Computed values

Task: estimate the rSCAN result for tetragonal intermetallic MnFe₃ in No. 123 (ε_biax = -1% in the (110) plane).
Answer: density of states N(E) averaged over approximately EF ± 0.2 eV 1.131 states/eV per atom, mean carrier speed at the Fermi energy 3.006 10⁵ m/s, degree of spin polarisation around EF -24.14 % and maximum local spin moment 2.920 Bohr magnetons